First-principles data

| Formula | Symmetry | System | Functional | Remark | Result |
|---|---|---|---|---|---|
| orthorhombic Si₂ON₂ | Cmc2₁ | Zr_Si | DD-RSH-CAM | a charge may not be stable | photoluminescence linewidth at room temperature for recombination of a valence-band hole with the defect in charge state -1 0.76 eV |
| SiOCH model surface of methylated a-SiO₂ (2.8 Si-CH₃/nm², 1.4 OH/nm²) | - | reaction O-H* + SiH3Cl → O-SiH2Cl* + H2, 1.45 nm² cell, gas at 10 Pa | transition-state theory on HSE06-D3(BJ)//r²SCAN+rVV10 | r2SCAN+rVV10 missed its lab check on sticking probabilities; one patch of a glass that a learned potential made; the slab may have a lower form; with estimated vibrations | decadic logarithm of the rate coefficient in s⁻¹ for reaction out of the adsorbed state at 250 °C -2.7 |